First-principles data

r²SCAN + SOC run on Mg₂ZrO₄ in No. 12, electrons as charge carriers finished: thermopower at 600 K for a doping level of 1e+18 cm⁻³ = -619 μV K⁻¹, thermopower at 600 K for a doping level of 1e+19 cm⁻³ = -422 μV K⁻¹, thermopower at 600 K for a doping level of 1e+20 cm⁻³ = -236 μV K⁻¹, thermopower at 600 K for a doping level of 1e+21 cm⁻³ = -105 μV K⁻¹
r²SCAN + SOC run on Ag2S in P212121 (remark: The undoped crystal's own electrons and holes change the coefficient by 10 μV/K or more up to 10²⁰ per cm³ at 300 K, up to 10²⁰ at 600 K and up to 10²⁰ at 900 K, and the second set's often at heavier doping and lower temperature too. Those values, of which some even have their sign reversed, hang on the overlap, and on giving electrons and holes the same relaxation time. r2SCAN can close a real gap. HSE06 gives these bands a gap of 0.11 eV) finished: ratio of a-axis electrical conductivity to relaxation time at 300 K without doping = 1.5 ×10¹⁸ per Ω m s, ratio of a-axis electrical conductivity to relaxation time at 600 K without doping = 3.7 ×10¹⁸ per Ω m s, ratio of a-axis electrical conductivity to relaxation time at 900 K without doping = 6.5 ×10¹⁸ per Ω m s, intrinsic σ/τ along b at 300 K = 1.4 ×10¹⁸ per Ω m s, intrinsic σ/τ along b at 600 K = 3.8 ×10¹⁸ per Ω m s, intrinsic σ/τ along b at 900 K = 6.9 ×10¹⁸ per Ω m s
r²SCAN + SOC run on MgPd2PtO6 in Cmmm, electrons (remark: The undoped crystal's own electrons and holes change the coefficient by 10 μV/K or more up to 10²⁰ per cm³ at 300 K, up to 10²¹ at 600 K and up to 10²¹ at 900 K, and the second set's often at heavier doping and lower temperature too. Those values, of which some even have their sign reversed, hang on the gap, and on giving electrons and holes the same relaxation time. r2SCAN usually makes a gap too narrow. HSE06 gives these bands a gap of 0.32 eV) finished: thermopower at 600 K for a doping level of 1e+18 cm⁻³ = 98 μV K⁻¹, thermopower at 600 K for a doping level of 1e+19 cm⁻³ = 96 μV K⁻¹, thermopower at 600 K for a doping level of 1e+20 cm⁻³ = 73 μV K⁻¹, thermopower at 600 K for a doping level of 1e+21 cm⁻³ = -103 μV K⁻¹
r²SCAN + SOC run on YCu3S3 in P-31m, holes finished: thermopower at 300 K for a doping level of 1e+18 cm⁻³ = 519 μV K⁻¹, thermopower at 300 K for a doping level of 1e+19 cm⁻³ = 323 μV K⁻¹, thermopower at 300 K for a doping level of 1e+20 cm⁻³ = 145 μV K⁻¹, thermopower at 300 K for a doping level of 1e+21 cm⁻³ = 71 μV K⁻¹
r²SCAN+rVV10 run on CdBe₄Te₅ in No. 119, evaluated at temperature T = 600 K finished: lattice thermal conductivity along the a axis = 6.1 W/(m·K), b-direction phonon thermal conductivity k_ph = 6.1 W/(m·K), lattice thermal conductivity along [001] = 2.4 W/(m·K)
r²SCAN run on BaB₂Se₆ in No. 64, evaluated at temperature T = 300 K finished: median mean free path of heat-carrying phonons = 2.3 nm, median heat-carrier speed = 1.3 km/s, thermal-conductivity-weighted median phonon lifetime = 1.9 ps
PBEsol + SOC run on rock-salt ScBi finished: temperature coefficient of resistivity at 300 K = 0.36 % per K, 77 K resistivity = 3.6 μΩ cm, ρ_wire (8 nm, 300 K, best of three axes) = 55 μΩ cm, current-weighted average electron MFP ⟨ℓ⟩ at 300 K = 17 nm, Drude relaxation time at 300 K = 28 fs, electronic part of the thermal conductivity at 300 K derived from the electrical resistivity via the W–F law = 33 W/(m·K)
r²SCAN run on pseudowollastonite-type SrSiO₃, evaluated at temperature T = 600 K finished: lattice heat conductivity = 1.7 W/(m·K), isotope-pure lattice thermal conductivity (LTC) = 1.7 W/(m·K), phonon thermal conductivity for a grain size of 100 nm = 1.5 W/(m·K), lattice thermal diffusivity = 0.69 mm²/s, constant-volume heat capacity = 2.46 MJ/(m³ K), heat-capacity-weighted anharmonic linewidth (% of frequency) = 4.9
r²SCAN run on Sr₂Ag₂SeSF₂ in No. 99 finished: max. polar LO freq. = 372 cm⁻¹
r²SCAN+U run on PdCrF₆ in No. 2 (remark: without LO-TO splitting) finished: highest optical phonon frequency at Γ = 539 cm⁻¹
r²SCAN + SOC run on CaCuSF in No. 129, hole transport finished: thermopower at 300 K for a doping level of 1e+18 cm⁻³ = 670 μV K⁻¹, thermopower at 300 K for a doping level of 1e+19 cm⁻³ = 472 μV K⁻¹, thermopower at 300 K for a doping level of 1e+20 cm⁻³ = 276 μV K⁻¹, thermopower at 300 K for a doping level of 1e+21 cm⁻³ = 91 μV K⁻¹
r²SCAN run on olivine-type NaSmGeO₄, evaluated at temperature T = 600 K finished: third-order force as a percentage of the second-order force for classical thermal displacements = 22, percent of heat-carrying phonon scattering due to four-phonon processes = 11, off-diagonal contribution to lattice thermal conductivity in percent = 22
r²SCAN run on LiLaTiO4 in P4/nmm, at 300 K finished: median mean free path of heat-carrying phonons = 10 nm, median heat-carrier speed = 3.2 km/s, thermal-conductivity-weighted median phonon lifetime = 4.0 ps
r²SCAN+U run on Mg14NiVO16 in P4/mmm, at 600 K finished: upper cut-off frequency enclosing 50% of the integrated spectral thermal conductivity κ(ω) = 100 cm⁻¹, upper cut-off frequency enclosing 90% of the integrated spectral thermal conductivity κ(ω) = 329 cm⁻¹
r²SCAN + SOC run on Cu₂SiS₃ in No. 36, hole transport finished: thermopower at 600 K for a doping level of 1e+18 cm⁻³ = 638 μV K⁻¹, thermopower at 600 K for a doping level of 1e+19 cm⁻³ = 440 μV K⁻¹, thermopower at 600 K for a doping level of 1e+20 cm⁻³ = 251 μV K⁻¹, thermopower at 600 K for a doping level of 1e+21 cm⁻³ = 115 μV K⁻¹
r²SCAN + SOC run on BiTaO4 in Pnc2, holes finished: thermopower at 300 K for a doping level of 1e+18 cm⁻³ = 652 μV K⁻¹, thermopower at 300 K for a doping level of 1e+19 cm⁻³ = 455 μV K⁻¹, thermopower at 300 K for a doping level of 1e+20 cm⁻³ = 267 μV K⁻¹, thermopower at 300 K for a doping level of 1e+21 cm⁻³ = 123 μV K⁻¹